- methylated amorphous SiO2 (a model of SiOCH), with 2.8 Si-CH3 and 1.4 OH per nm², carrying the product of O-H* + Mo(NtBu)2(NMe2)2 → O-Mo(NtBu)2(NMe2)* + HNMe2, reaction Mo(NtBu)2(NMe2)* + H2 → MoH(NtBu)(NHtBu)(NMe2)*, 1.45 nm² cell: r2SCAN+rVV10 (remark: one patch of a glass that a learned potential made; the reference surface relaxed to a lower form; the slab may have a lower form) dTS(H–N) of the bond formed in the reaction 1.30 Å, dTS(Mo–H) of the bond formed in the reaction 1.85 Å, H-H distance at the transition state, for a bond that the reaction breaks 1.11 Å, lower bound on the imaginary frequency of the transition state 1218 cm-1
- amorphous InGaZnO4, O atom (bonded to 2 In, 1 Ga and 1 Zn at 1.93 to 2.22 Å), defect-free, quenched sample 8: HSE06 on r2SCAN geometries (remark: such values missed their lab check; a learned potential made the glass) C_Q(¹⁷O) -3.09 MHz
- decomposition of adsorbed RuO(OH) to adsorbed RuO and adsorbed OH on the Ru(10-15) surface: harmonic transition-state theory on optB88-vdW//rev-vdW-DF2 (remark: the same calculation in rev-vdW-DF2 missed its lab check on barriers; the barrier may be too low, as DFT didn't follow the whole path) log10 of the rate constant of the forward reaction in s⁻¹ at 200 °C 9.8, log10 of the rate constant of the forward reaction in s⁻¹ at 300 °C 10.3, log10 of the rate constant of the forward reaction in s⁻¹ at 400 °C 10.7, log10 of the site-normalized backward rate constant in s⁻¹ at unit coverages, 300 °C 6.1
- gas-phase reaction e + SnCl2I2 → SnCl2I + I⁺ + 2e: CCSD(T)//ωB97X-D3(BJ) (remark: not checked against measurements) thermodynamic threshold energy at 0 K 12.61 eV
- the reaction Mo(CH2CHCH2)Cp(CO)2* + O* → Mo(CH2CHCH2)Cp(CO)* + CO2* on Mo(110): harmonic transition-state theory on RPBE//rev-vdW-DF2 log10 of the forward rate coefficient in s⁻¹ per surface site at 200 °C, for unit coverages of the reactants -6.2, log10 of the forward rate coefficient in s⁻¹ per surface site at 300 °C, for unit coverages of the reactants -2.8, log10 of the forward rate coefficient in s⁻¹ per surface site at 400 °C, for unit coverages of the reactants -0.4, log10 of the site-normalized backward rate constant in s⁻¹ at unit coverages, 300 °C 8.6
- a free-standing (100) film of 8 cation layers cut from tetragonal (P42/nmc) HfO2, indexed on a 3.6 × 3.6 × 5.2 Å cell, with 2 H2O taken up on each face per 37 Å² cell: r2SCAN+rVV10 (remark: not checked against measurements) average surface M–O_3c bond length 2.09 Å, average Bader charge of surface O_3c -1.31 e, mean surface M–(μ_1-OH) distance 2.08 Å, mean net Bader charge of OH attached to 1 cation at the surface -0.70 e, mean d(M–OH) for surface OH bonded to 2 cations 2.21 Å, average q_Bader of surface OH bound to 2 cations -0.70 e
- (10-10) face of GaN with no preadsorbed species, etch step *NH2 + *NH → *N + NH3(g) (NH3 forming from NH2 and a neighbouring NH; once the site has reacted with 3 HCl), 0.99 nm² cell: HSE06-D3(BJ)//r2SCAN+rVV10 theoretical thin-slab band gap including surface states at the transition state 2.87 eV, theoretical thin-slab band gap including surface states after the reaction step and removal of any gaseous product 2.65 eV, E_HOMO − E_vac of the slab (after the step, any gaseous product desorbed) -7.85 eV, vacuum-aligned lowest unoccupied level of the product slab, free of gaseous products -5.20 eV
- dissociation of ZrBr⁻ into Zr and Br⁻ in the gas phase: ωB97M-V//ωB97X-D3(BJ) (remark: not checked against measurements; an atom's spin-orbit lowering may be too small) dissociation energy at 0 K 1.86 eV